| Compound | System | Theory | Remark | Result |
|---|---|---|---|---|
| pristine Ru(0001) | reaction Mo(cht)(CO)3 → C10H7MoO3* + H* (by C-H scission; Mo(cht)(CO)3 = tricarbonyl(cycloheptatriene)molybdenum), surface cell area 1.01 nm², p = 10 Pa | transition-state theory on optB88-vdW//r2SCAN+rVV10 | r2SCAN+rVV10 missed its lab check on sticking probabilities | log10 of the reactive uptake coefficient at 250 °C 0.0 |
| pristine Mo(110) | reaction Mo(NMe2)4 → C8H23MoN4* + H* (by C-H scission; Mo(NMe2)4 = tetrakis(dimethylamido)molybdenum) at a full inhibitor layer of acetic acid (bound by AcOH → C2H3O* + O* + ½ H2; 3.9 per nm²), surface cell area 1.54 nm², p = 10 Pa | transition-state theory on optB88-vdW//r2SCAN+rVV10 | not checked against measurements; an unconfirmed saddle; with estimated vibrations | log10 of the reactive uptake coefficient at 250 °C -7.9 |
| pristine (100) surface of TiN | reaction Mo(NtBu)2(NMe2)2 → Mo(NtBu)2(NMe2)* + NMe2* (Mo(NtBu)2(NMe2)2 = bis(tert-butylimido)bis(dimethylamido)molybdenum) at a full inhibitor layer of butanal (bound by butanal → C4H7O* + ½ H2; 5.6 per nm²), surface cell area 1.78 nm², p = 10 Pa | transition-state theory on rev-vdW-DF2//r2SCAN+rVV10 | not checked against measurements; from a constrained structure, not a true saddle; the inhibitors move aside, over an unknown barrier; with estimated vibrations | log10 of the reactive uptake coefficient at 250 °C -52.9 |
| SiO2 (amorphous, dried, strained exposed Si, 1.4 free OH/nm²) | reaction MoCl5 → MoCl4* + Cl* (opening one of the surface's Si-O bonds), surface cell area 1.45 nm², p = 10 Pa | transition-state theory on optB88-vdW//r2SCAN+rVV10 | r2SCAN+rVV10 missed its lab check on sticking probabilities; an upper limit; no saddle was found; one patch of a glass that a learned potential made; the slab has a lower form | log10 of the reactive uptake coefficient at 250 °C 0.0 |
| the gas-phase addition MoO2Cl2 + BCl3 → MoO(BCl2O)Cl3 | - | transition-state theory with Eckart tunneling on ωB97M-V//ωB97X-D3(BJ) | not checked against measurements; part of the path wasn't followed, so the barrier may be higher; may be far slower at low pressure | common logarithm of the limiting high-pressure reaction probability per collision at 100 °C -7.3; common logarithm of the limiting high-pressure reaction probability per collision at 200 °C -7.0; common logarithm of the limiting high-pressure reaction probability per collision at 300 °C -6.8; common logarithm of the limiting high-pressure reaction probability per collision at 400 °C -6.6 |
| pristine W(110) | reaction Mo(CO)6 → Mo(CO)5* + CO* at a full inhibitor layer of thiophene (bound by thiophene → C4H4S*; 2.7 per nm²), less one molecule per cell,, surface cell area 1.48 nm², p = 10 Pa | transition-state theory on rev-vdW-DF2//r2SCAN+rVV10 | not checked against measurements; an upper limit; with estimated vibrations | log10 of the reactive uptake coefficient at 250 °C 0.0 |
| AlN(0001) with 75% of the surface Al atoms bearing NH2 and 25% bearing NH3 | reaction N-H* + MoO2Br2 → N-MoO2Br* + HBr, surface cell area 1.00 nm², p = 10 Pa | transition-state theory on optB88-vdW//r2SCAN+rVV10 | r2SCAN+rVV10 missed its lab check on sticking probabilities; the polar slab has an unscreened field | log10 of the reactive uptake coefficient at 250 °C -3.9 |
| OH-functionalized 4H-SiC(0001) with one group on each top-layer Si atom | reaction O-H* + Hf(NMe2)4 → O-Hf(NMe2)3* + HNMe2 (with further changes of bonds; Hf(NMe2)4 = tetrakis(dimethylamido)hafnium), surface cell area 0.98 nm², p = 10 Pa | transition-state theory on ωB97M-V//r2SCAN+rVV10 | r2SCAN+rVV10 missed its lab check on sticking probabilities; no saddle was found; on the hexagonally stacked one of this polytype's two terraces | log10 of the reactive uptake coefficient at 250 °C 0.0 |